DFT results

| Crystal | Symmetry | Theory | Mean atomic volume [A^3/atom] |
|---|---|---|---|
| orthorhombic HfCuGa2 intermetallic | Cmcm | r²SCAN | 15.6 |